Formula	Space group	Theory	Hyperbolic window width [eV]	Average interband ε₂ between 800 and 2500 nm
LaSc2Fe	P4/mmm	r2SCAN	0.00	30
Ti2TaMo	Immm	r2SCAN	0.00	45
CaScAg4	Cmmm	r2SCAN	0.00	19
Sc6Pd5Ga	Cmmm	r2SCAN	0.00	22
Y2RhAuAl4	Amm2	r2SCAN	0.00	26
ordered YGa1.5Al1.5	Pmmm	r2SCAN	0.00	18
Pd8GaSi2	C2/m	r2SCAN	0.00	29
Y2AuZn4Al3	P-4m2	r2SCAN	0.00	29